{"compound": "cubic Ag1 Mg1 Ni4", "space_group": "F-43m", "method": "r2SCAN", "electrons per atom (filled shells, Ni 3d)": 8.9, "band centre from the Fermi level (filled shells, Ni 3d) [eV]": -1.79, "electrons per atom (filled shells, Ag 4d)": 9.8, "band centre from the Fermi level (filled shells, Ag 4d) [eV]": -5.01}
{"compound": "rhombohedral Cu4 Ga1 Te5", "space_group": "R3m", "method": "r2SCAN+rVV10", "electrons per atom (filled shells, Cu 3d)": 9.7, "band centre from the Fermi level (filled shells, Cu 3d) [eV]": -2.70, "electrons per atom (filled shells, Ga 4s)": 1.2, "band centre from the Fermi level (filled shells, Ga 4s) [eV]": -7.42, "electrons per atom (filled shells, Ga 4p)": 1.9, "electrons per atom (filled shells, Te 5s)": 1.8}